First-principles data

r2SCAN+rVV10 run on cubic ordered RuGa0.5Al0.5 in Fm-3m finished: shear modulus of elasticity = 115 GPa, modulus of elasticity = 296 GPa
rev-vdW-DF2 run on SiAs2Se4 in Pccm finished: lowest optical phonon frequency ω_opt(Γ) = -29 cm-1, highest Γ-point phonon frequency without LO–TO splitting = 483 cm-1
DFT (r2SCAN) run on SmNiBN in P4/nmm finished: intrinsic resistivity at 300 K = 23.7 μΩ·cm
r2SCAN+rVV10 run on cubic La3Au3Sb4 in I-43d finished: bulk modulus = 82 GPa
r2SCAN+U, at 300 K with vibrations run on triclinic Zn5Be4Fe3Si6O24 in P1 finished: V(300 K) from r2SCAN+U including phonons = 11.24 Å³/atom
r2SCAN+rVV10 run on tetragonal BiIn3Te4(105) surface in I4/mmm finished: workfunction = 4.31 eV
DFT (PBEsol) run on Zr2CS MAX phase in P63/mmc finished: crystallographic density D_x = 6.26 g/cm^3, energy above the lowest-energy combination of other phases = -60 meV per atom, total density of states (TDOS) at E_F = 0.17 per eV per atom; vs expt.: density 6.2 g/cm³ (theoretical density from lattice parameters)
DFT (r2SCAN) run on monoclinic Cs3AlO3 in C2/m finished: atomic volume = 22.8 Å³/atom